DFT results

We ran DFT-PBEsol on an iodine substitutional on tellurium in pyrite-type MgTe2 (1 out of 16) and found that its calculated widest gap near the Fermi level is 0.447 eV and its calculated gap between filled and empty levels is 0.261 eV.

We ran DFT-r2SCAN on a hexagonal Gd2O3(0001) slab [P-3m1] (17.3 Å slab) and found that its largest spin moment on one atom is 6.750 μB.